Within HSE06, the CuIr$_{2}$La$_{2}$(100) surface in Immm (6.4 Å film) (remark: doubtful) is found to have a D(E) averaged from about 0.2 eV below to about 0.2 eV above E$_{F}$ of 0.598 states/eV per atom. Sc2AsTe in R-3m was studied in MS-PBEl, where its D(E) averaged from about 0.4 eV below to about 0.4 eV above E$_{F}$ equals 0.431 states/eV per atom. Within r2SCAN, a neutral N-site vacancy (site 3 of 6) in ZrHf$_{6}$CN$_{6}$ in R3m (56-atom cell) is found to have a D(E) averaged from about 0.4 eV below to about 0.4 eV above E$_{F}$ of 0.284 states/eV per atom. the SnAg$_{2}$(100) surface in I4/mmm (9.1 Å film) was studied in HISS+SOC, where its D(E) averaged from about 0.2 eV below to about 0.2 eV above E$_{F}$ equals 0.249 states/eV per atom.